Simulation summary

1. amorphous Si₂N₂O surface with NH₂, OH and NH densities of 1.7, 3.4 and 3.4 nm⁻², respectively, surface O atom (bonded to H and Si, and to Al of the adsorbate; donating an H bond to N; 0.9 Å below the adsorbate-free surface's top heavy atom) beside intact adsorbed AlMe3, adsorbate coverage of 0.85 per nm²: PBEsol ΔSCF on r2SCAN+rVV10 geometries (remark: its lab check passed, but had no case like this; one small patch, and a learned potential made the glass; the surface is metastable, as it has a lower form) EB(O 1s) (adsorbate-free surface E_vac = 0, calibrated to one experimental line) 537.63 eV, binding energy offset of the oxygen 1s photoemission peak from the substrate's own peak 1.29 eV
2. isolated slab with 6 metal-atom layers built from bulk ferroelectric Pca21 HfO₂ in the (001) orientation, polar direction [001], H₂O taken up on top and bottom (1 each per 26 Å² cell), faces identified by the polarization of the freshly cut slab: LDA on r2SCAN+rVV10 geometries (remark: the same calculation in r2SCAN+rVV10 missed its lab check; the film left that phase as it relaxed, and what it became depends on the search; rough, as the bare film leaves this phase) reaction energy per H₂O taken up by the bare film (negative if exothermic) -2.285 eV
3. 4H-SiC [P63mc], Be on C's site, 4H polytype, charge +3, spin 1/2, on the quasi-cubic site of C, about C1 symmetry, nucleus: Si with 3 C at 1.84 to 1.93 Å and 1 Be at 2.37 Å, 3.15 Å from the atom with the most spin: DD-PBE0 on HSE06 geometries (remark: the isotropic part lacks core polarization) ²⁹Si isotropic hyperfine coupling constant -50.3 MHz, axial component b of the ²⁹Si hyperfine tensor (A∥ = a + 2b) -7.38 MHz
4. hydroxylated α-cristobalite SiO₂(101) (single silanols, 4.9 OH/nm²), surface O atom (bonded to Si, and to Sn of the adsorbate; 0.4 Å below the adsorbate-free surface's top heavy atom) beside the adsorbed product of the step O-H* + Sn(tBu)(NMe2)3 → O-Sn(tBu)(NMe2)2* + HNMe2, adsorbate coverage of 0.61 per nm²: r2SCAN on r2SCAN+rVV10 geometries (remark: the product may have lower forms) Q_Bader of O (ground state) -1.49 e, Bader charge on O in the core-hole state, including the charge of the hole -0.85 e
5. the aqueous cleavage of the Si-H bond of Si(OSiH3)(SiH3)2-H (a cluster model of silicon's native oxide) by HF2⁻ with NH4⁺, 3 further explicit waters, etchant at 1 mol/L, its parts already together, associative path: ωB97M-V/SMD//B3LYP-D4 (remark: this method missed its lab check) gas-phase electronic term ΔE‡_gas of the Gibbs energy of activation at 25 °C 23.9 kJ/mol, continuum solvation contribution to the Gibbs energy of activation at 25 °C -15.8 kJ/mol, ZPE contribution to ΔG‡ at 25 °C 0.8 kJ/mol, thermal enthalpy term in the activation free energy at 25 °C 0.4 kJ/mol, ΔG‡ − ΔH‡ at 25 °C (entropic term, −TΔS‡) 54.5 kJ/mol
6. clean (-111) face of ZrO₂ in the monoclinic phase, O atom (bonded to C, and to Zr of the surface; O-C 1.17 Å, O-surface Zr 2.43 Å; one of 2 alike) of intact adsorbed W(CO)6, adsorbate coverage of 0.75 per nm²: r2SCAN ΔSCF on r2SCAN+rVV10 geometries (remark: its lab check passed, but had no case like this) EB(O 1s) (adsorbate-free surface E_vac = 0, calibrated to one experimental line) 537.91 eV, binding energy offset of the oxygen 1s photoemission peak from the substrate's own peak 2.76 eV, O 1s XPS shift due to initial-state effects, measured from the substrate's own peak 2.13 eV, final-state (screening) contribution to the O 1s binding energy shift from the substrate line 0.63 eV
7. (CH₃)₂NNH₂ adsorbed on Ir(111) precovered with 2.5 Me-amd per nm², 1.61 nm² cell, Me-amd: N,N'-dimethylacetamidinate: r2SCAN+rVV10//rev-vdW-DF2 (remark: the same calculation in rev-vdW-DF2 missed its lab check on clean surfaces) adsorption energy ΔE_ads (exothermic negative) -1.30 eV
8. InSb (F-43m) with Zn replacing 6.25% of the In atoms (9.0×10²⁰ cm⁻³), periodically arranged neutral impurities, cell dimensions from r2SCAN+rVV10 for the undoped crystal, no spin-orbit interaction: LAK on r2SCAN geometries (remark: not checked against measurements) VBM position above EF in the charged, jellium-compensated undoped cell with the same hole count 0.303 eV
9. amorphous In-Ga oxide (In:Ga = 2:1), O atom (bonded to 4 In; 2.93 Å from the defect) at an O vacancy (charge +2; the missing O was bonded to 2 In and 1 Ga; nearest metals Ga at 2.0 Å, In at 2.2 Å, In at 2.6 Å, In at 3.0 Å and Ga at 3.4 Å): DFT (r2SCAN) (remark: not checked against measurements; a learned potential made the glass; without the cell's charged background, about 0.2 eV higher per unit of positive charge; with the core hole its sign may differ) initial-state O 1s binding energy relative to the average for oxygen in the defect-free film 0.29 eV, initial-state ΔBE(O 1s) vs. the same atom without the defect -0.07 eV
10. gaseous InH2Cl, name: chlorodihydridoindium: binary-encounter-Bethe (BEB) theory on G0W0 levels//ωB97X-D3(BJ) (remark: this method missed its lab check) σ_max (total electron-impact ionization) 8.69 Å²
11. diamond cubic Si [Fd-3m], Bi on Si's site next to C on Si's site, net spin 1 μB at charge 0 and 0 μB at charge -1: DFT (r2SCAN) (remark: such barriers missed their lab check, and real ones can be far lower) classical electron capture barrier at charge 0 from the configuration coordinate diagram 0.01 eV, Marcus electron-capture barrier, q = 0 0.01 eV, ΔEb for h⁺ capture (Marcus), initial charge state -1 0.95 eV
12. h-BN [P63/mmc], C on N's site next to a vacancy of N, at the measured lattice, charge +1, spin 1/2, about Cs symmetry, nucleus: B with 2 N at 1.40 to 1.41 Å, 2.85 Å from the atom with the most spin: r2SCAN on HSE06 geometries (remark: in a test radical the isotropic part was over 25% off the all-electron value) a_iso(¹¹B) -3.94 MHz, A_dip(¹¹B) (A∥ = A_iso + 2A_dip) 0.57 MHz
13. GaN, calcium–silicon complex (Ca_Ga–Si_Ga), charge +1, spin 1/2, about C1 symmetry, nucleus: Ga with 4 N at 1.92 to 1.98 Å, 1.98 Å from the atom with the most spin: DD-PBE0 on HSE06 geometries ⁶⁹Ga quadrupole coupling constant 24.1 MHz, Voronoi atomic spin population ρ -0.005 electrons
14. hydroxylated α-Al₂O₃(0001) surface with 15.3 bridging OH groups per nm², N atom (bonded to 2 C and In; accepting an H bond from O; one of 3 alike) of intact adsorbed In(NMe2)3, adsorbate coverage of 0.73 per nm²: r2SCAN on r2SCAN+rVV10 geometries Q_Bader of N (ground state) -1.23 e, Bader charge on N in the core-hole state, including the charge of the hole -1.18 e, change in adsorbate Bader electron population from the ground state to the core-hole state (overestimates electron transfer) 0.15, initial-state N 1s CLS range over like atoms (max − min) 0.20 eV
15. V_N near the Si₃N₄/Al₀.₂₅Ga₀.₇₅N interface on the polar faces of Al₀.₂₅Ga₀.₇₅N, interface 1: metal-face Al₀.₂₅Ga₀.₇₅N(0001)/Si₃N₄, 3.9 Å into Al₀.₂₅Ga₀.₇₅N: DFT (r2SCAN) (remark: one site in one model; a metastable level in HSE06; the same calculation in HSE06 missed its lab check) thermodynamic charge-state transition energy (+3/+2) from the valence band top of Al₀.₂₅Ga₀.₇₅N 0.09 eV, thermodynamic charge-state transition energy (+2/+1) from the valence band top of Al₀.₂₅Ga₀.₇₅N 0.06 eV
16. beta-Ga₂O₃ [C2/m], iron–sulfur complex (Fe_Ga–S_O), charge 0, spin 5/2, on the O site with 3 Ga at a mean 1.91 Å and the Ga site with 6 O at a mean 2.00 Å, about C1 symmetry, nucleus: O with 2 Ga at 1.83 to 1.93 Å and 1 Fe at 1.97 Å, 1.97 Å from the atom with the most spin: hybrid DFT (HSE06) ¹⁷O Fermi contact term -15.1 MHz, anisotropic ¹⁷O hyperfine coupling constant b (A∥ = a + 2b) -2.73 MHz, ¹⁷O nuclear quadrupole coupling e²Qq/h 4.41 MHz, asymmetry of the EFG tensor 0.84, Voronoi atomic spin population ρ 0.135 electrons, s-orbital spin population in the atom's PAW sphere 0.009 electrons
17. RhCl(PF₃)₂ on B/Rh(211) at an B precoverage of 11.2 atoms/nm², cell cross-section 1.78 nm^2: rev-vdW-DF2 (remark: the surface itself rearranges; a bond is so stretched that an adsorbate may be little more than its pieces; it may split as it lands) longest intra-adsorbate F-P bond length 1.59 Å
18. gaseous Ru(Me-amd)2(SiH2Cl)Cl(CO), Me-amd: N,N'-dimethylacetamidinate: ωB97X-D3(BJ) (remark: a species has a lower, rearranged form) electric dipole magnitude 7.20 D
19. subsurface interstitial H under the Si/Ti-terminated TiSi(210) surface, axes b < c < a, 1.0 H atoms/nm², most stable site 2.15 to 4.3 Å deep: rev-vdW-DF2 ν_min(H) (lowest of 3 modes, fixed host) 748 1/cm, wavenumber ν̃ of the second highest of three localised hydrogen vibrations in a static lattice 921 1/cm, H vib. freq. (fixed host, max. of 3 modes) 1030 1/cm
20. regular near-interface Si–Si bond in SiO₂/Si₀.₇₅Ge₀.₂₅(001) (Si₀.₇₅Ge₀.₂₅ pseudomorphic to Si), 1.5 Å into the Si0.75Ge0.25 from interface 1, total charge 0, reaction: Si-Si + H2 → Si-H + H-Si: hybrid DFT (HSE06) (remark: one path at one site in one model; not checked against measurements) ΔE‡ (forward) 1.12 eV, activation energy for the reverse reaction, Ea,r 1.44 eV, reaction energy -0.32 eV
21. reaction Hf(NH2)CpCl3* → Hf(HCl)Cp(NH)Cl2* on Hf/N-terminated HfN(100): harmonic transition-state theory on r2SCAN+rVV10//rev-vdW-DF2 (remark: the same calculation in rev-vdW-DF2 missed its lab check on barriers; the path's real top is probably higher; probably too high; only an estimate, as no saddle converged) log10 k_fwd (s⁻¹) at 200 °C -12.9, log10 k_fwd (s⁻¹) at 300 °C -8.1, log10 k_fwd (s⁻¹) at 400 °C -4.7
22. gas-phase DI process [AlI₃]2 + e⁻ → AlI₃ + AlI₃⁺ + 2 e⁻: CCSD(T)//ωB97X-D3(BJ) (remark: not checked against measurements) minimum energy thermochemically required for the reaction at 0 K 10.37 eV
23. a-InGaO (In:Ga = 1:1), O atom (of a hydroxyl; neighbours Ga at 1.87 Å (which has 4 O), Ga at 1.88 Å (4 O); H at 1.014 Å; 1.01 Å from the defect) at interstitial H (charge +1; as a hydroxyl; nearest metals Ga at 2.3 Å, Ga at 2.4 Å, Ga at 2.7 Å, Ga at 2.8 Å and In at 2.9 Å), broadened by 1 eV, energy scale aligned to the experimental peak of ZnO: r2SCAN with a full core hole (remark: not checked against measurements; a learned potential made the glass) peak photoabsorption cross section in the single-peaked O K-edge spectrum 1.80 Mb
24. the aqueous cleavage of the Si-P bond of SiH2(OH)-PH2 (a cluster model of phosphorus-doped silicon) by F⁻ with NH4⁺, 3 further explicit waters, etchant at 1 mol/L, its parts already together, associative path: LC-ωPBE-D3(BJ)/SMD//B3LYP-D4 (remark: this method missed its lab check; the change with temperature is unreliable) log10 k (Eyring, per bond, k in s⁻¹, 80 °C, 1 M preassociated etchant) 3.3
25. (C_O + H) near the a-SiO₂/a-InGaZnO₄ interface (model 2), 1.7 Å deep in a-SiO₂, measured from interface 1: hybrid DFT (HSE06) (remark: one site in one model; includes a wider rearrangement of the stack; an unsure charge correction; the passivant doesn't stay bonded at the defect; a nearby site is lower; a lower state of another sort isn't counted; not checked against measurements) passivation reaction energy at the midgap Fermi level of amorphous InGaZnO₄, chemical potential set by H₂ molecules (negative if exothermic) -0.64 eV
26. gaseous Pt(CO)2(py), name: dicarbonyl(pyridine)platinum: ωB97M-V//ωB97X-D3(BJ) energy of the relaxed cation relative to the cation at the neutral geometry -1.16 eV, anion total energy change from the neutral's equilibrium geometry to its own (a weakly bound complex of fragments) -0.45 eV
27. rearranged model of OH-containing a-InGaZnO₄ with HCl adsorbed at an areal density of 5.2 nm⁻², removal of one surface atom as GaCl3(g), 1.16 nm^2 surface supercell: rev-vdW-DF2//r2SCAN+rVV10 (remark: not checked against measurements; a rebuilt layer, which a real surface needn't reach; an upper bound; one patch of a glass that a learned potential made) removal energy at the easiest site found, with any ligands taken from the surface 3.87 eV
28. wurtzite ZnO [P63mc], Ag on Zn's site next to a vacancy of Zn, charge -2, spin 1/2, about Cs symmetry, nucleus: O with 3 Zn at 1.92 to 1.97 Å and 1 Ag at 2.07 Å, 2.07 Å from the atom with the most spin: DD-PBE0 on HSE06 geometries ¹⁷O Fermi contact term -12.8 MHz, anisotropic ¹⁷O hyperfine coupling constant b (A∥ = a + 2b) -12.7 MHz, ¹⁷O nuclear quadrupole coupling e²Qq/h -0.91 MHz, Voronoi atomic spin population ρ 0.073 electrons
29. HfZrO₄ [Pc], aluminum–fluorine complex (Al_Zr–F_O), ferroelectric orthorhombic phase with alternating (001) planes of Hf and Zr, q = -2, at the O site neighboring 2 Zr at 2.04–2.16 Å and 1 Hf at 2.13 Å: DFT (r2SCAN) (remark: such values missed their lab check) initial-state shift in O 1s core-electron binding energy (ΔCEBE) from its perfect-crystal value, for a single atom 3.3 Å from the defect center -0.45 eV, initial-state shift in O 1s core-electron binding energy (ΔCEBE) from its perfect-crystal value, for a single atom 3.4 Å from the defect center -0.20 eV, initial-state shift in O 1s core-electron binding energy (ΔCEBE) from its perfect-crystal value, for a single atom 3.6 Å from the defect center -0.21 eV, initial-state shift in O 1s core-electron binding energy (ΔCEBE) from its perfect-crystal value, for a single atom 3.7 Å from the defect center -0.06 eV
30. pristine Mo(110), C atom (bonded to H, 2 C and Ru; one of 4 alike) of intact adsorbed (2,4-dimethylpentadienyl)(ethylcyclopentadienyl)ruthenium, adsorbate coverage of 0.89 per nm²: r2SCAN ΔSCF on r2SCAN+rVV10 geometries (remark: not checked against measurements; partly dissociated, with a bond stretched by over 18%) initial-state part of the C 1s shift (relative to C bonded to H, 2 C and Ru in gaseous Ru(EtCp)(dmpd), a mean over 4 such atoms, after adding the adsorbate-free surface's work function) 1.50 eV
31. Ir in place of one Co atom 0.9 Å below the Co/Si-terminated CoSi(100) surface: rev-vdW-DF2 Ir height above the topmost atoms of the clean surface -0.78 Å, Ir displacement from the ideal lattice site 0.08 Å, minimum Ir–Si interatomic distance 2.41 Å, minimum Ir–Co interatomic distance 2.73 Å, partial charge on Ir from Bader analysis -1.46 e, maximum displacement of the host atoms 0.15 Å
32. anatase (TiO₂), yttrium replacing titanium, charge state 0, total spin 1/2, approximate point group C2v: PBEsol on HSE06 geometries (remark: a lower, rearranged state exists) sum of O atomic spin populations 1.05 electrons, sum of Ti atomic spin populations -0.05 electrons, sum of Y atomic spin populations 0.00 electrons